First-principles data

HSE06 hybrid DFT gives La₃Si₆N₁₁ [No. 100] a calculated VBM–CBM gap of 4.28 eV.